LaPdPb in P31m, In substituting for Pb, 1 in 9 by DFT-r2SCAN -> substitution energy -0.17 eV
wurtzite ZnSe in P6_3mc, No. 186, Ta atom occupying a Zn lattice site, 1 in 24 by DFT-r2SCAN (remark: doubtful) -> substitution energy 3.54 eV
cubic ZrBaO3, Sc atom occupying a Ba lattice site, 1 in 8 by BEEF-vdW (remark: doubtful: it includes the strain energy of another functional's geometry) -> substitution energy 2.49 eV
Ti2Ag in I4/mmm, Na substituting for Ti, 1 in 18 by DFT-HSE06 -> substitution energy 2.47 eV
Au2Mg2Ca in I4/mmm, No. 139, Sr atom occupying a Ca lattice site, 1 in 5 by MACE-MPA-0 (machine-learned potential) -> substitution energy -0.03 eV
WFr2F6 in Fm-3m, No. 225, Nb atom occupying a W lattice site, 1 in 4 by PET-MAD-S 1.6 (machine-learned potential) -> substitution energy -3.60 eV
Al2Ir3Ta in P4/mmm, No. 123, Ni atom occupying an Al lattice site, 1 in 8 by DFT-r2SCAN -> substitution energy 2.46 eV
Al2La3Mg in P4/mmm, No. 123, Ga atom occupying an Al lattice site, 1 in 8 by DFT (LDA) (remark: doubtful: it includes the strain energy of another functional's geometry) -> substitution energy -0.40 eV
AuHfN in R-3m, No. 166, Cu atom occupying an Au lattice site, 1 in 8 by DFT-PBEsol -> substitution energy 0.99 eV
Ga5RhSc in P4/mmm, No. 123, Au atom occupying a Rh lattice site, 1 in 4 by DFT-HSE06 -> substitution energy 2.23 eV
Mg4Y5Ag in P4/mmm, La substituting for Y (site 3 of 3), 1 in 20 by DFT-PBEsol -> substitution energy 0.12 eV
In2Te3, Al atom occupying an In lattice site (site 1 of 2) in a sheet, 1 in 14 by PET-MAD-S 1.6 (machine-learned potential) (remark: doubtful: the result may have an error that comes from the set-up or the analysis) -> substitution energy -0.06 eV
Au3Ag12Cu in P4/mmm, Pd substituting for Au (site 1 of 2), 1 in 6 by DFT-r2SCAN -> substitution energy -0.03 eV
Mg5In in C2/m, Al substituting for Mg (site 3 of 3), 1 in 45 by optB88-vdW (remark: doubtful: it includes the strain energy of another functional's geometry) -> substitution energy 0.14 eV
Ga3Zn4Ba2Ge in C222, No. 21, Al atom occupying a Ga lattice site (5-fold site), 1 in 9 by r²SCAN+rVV10 -> substitution energy 0.42 eV
In2SnBi2 in C2/m, Mg substituting for In (2-fold site), 1 in 12 by DFT-HSE06 -> substitution energy -0.19 eV
orthorhombic perovskite AlScO3, Li atom occupying an Al lattice site, 1 in 8 by DFT-PBEsol (remark: doubtful) -> substitution energy 7.18 eV
A15 V3Ge in Pm-3n, As substituting for Ge, 1 in 8 by DFT (LDA) (remark: doubtful: it includes the strain energy of another functional's geometry) -> substitution energy -0.68 eV
VTi6Sb2 in P-62m, No. 189, Sn atom occupying a Sb lattice site, 1 in 6 by SCAN+rVV10 -> substitution energy 0.41 eV
HfSr3Ge2O9 in P-3m1, No. 164, Se atom occupying an O lattice site (next to 1 Ge and 1 Hf), 1 in 27 by r²SCAN+D3(BJ) -> substitution energy 6.08 eV
AlPt7 in Fm-3m, No. 225, Ge atom occupying an Al lattice site, 1 in 4 by DFT-r2SCAN -> substitution energy 1.65 eV
Heusler InNi2Mg, Sn atom occupying a Mg lattice site, 1 in 8 by DFT-PBEsol (remark: doubtful) -> substitution energy -0.03 eV
AlZr6Mg in P4/mmm, No. 123, Sn atom occupying an Al lattice site, 1 in 4 by r²SCAN+SOC -> substitution energy -0.41 eV
C15 Co2Zr in Fd-3m, No. 227, Y atom occupying a Zr lattice site, 1 in 8 by DFT-HSE06 (remark: doubtful: it includes the strain energy of another functional's geometry) -> substitution energy 0.62 eV
Y2Pd9Te in P4/mmm, Zr substituting for Y, 1 in 4 by DFT-PBEsol -> substitution energy -0.05 eV
NbSe2 in P6_3/mmc, No. 194, As atom occupying a Nb lattice site (site 1 of 2), 1 in 12 by HSE06+D3(BJ) (remark: doubtful: it includes the strain energy of another functional's geometry) -> substitution energy 3.57 eV
Sn3O4 in P2_1/c, No. 14, Fe atom occupying a Sn lattice site (3-fold site), 1 in 12 by rVV10 -> substitution energy 1.94 eV
PbSnSSe in P21/m, P substituting for Se, 1 in 8 by DFT-PBEsol (remark: doubtful) -> substitution energy 1.19 eV
Ba2SbTe5 in I4mm, No. 107, As atom occupying a Sb lattice site, 1 in 4 by optB88-vdW (remark: doubtful: it includes the strain energy of another functional's geometry) -> substitution energy 0.25 eV
rutile RuO2, Rh atom occupying a Ru lattice site, 1 in 8 by optB88-vdW (remark: doubtful: it includes the strain energy of another functional's geometry) -> substitution energy 0.49 eV
CdI3 in C2, No. 5, Se atom occupying an I lattice site (site 2 of 4), 1 in 36 by DFT-r2SCAN -> substitution energy 1.42 eV
Mg2Sc2Au3Zn in P-4m2, In substituting for Mg, 1 in 8 by DFT-PBEsol -> substitution energy 0.17 eV